First-principles data

Crystal; Case; Functional; Remark; EB(Ru 3d5/2) (EF = 0, calibrated to one experimental line) [eV]; Ru 3d5/2 binding energy shift relative to the substrate peak [eV]; ΔBE_initial(Ru 3d5/2) vs. substrate peak [eV]; Final-state (screening) contribution to the Ru 3d5/2 binding energy shift from the substrate line [eV]
pristine Ru(0001); "surface Ru atom (bonded to 9 Ru, and to C of the adsorbate; level with the adsorbate-free surface's top heavy atom; one of 6 alike) beside reacted AlMe3 (split into CH3Al (on Ru) and 2 × CH3 (on Ru)), surface coverage 0.99 nm⁻²"; r2SCAN ΔSCF on r2SCAN+rVV10 geometries; "its lab check passed, but had no case like this; other products may be lower"; 279.73; -0.26; -0.20; -0.06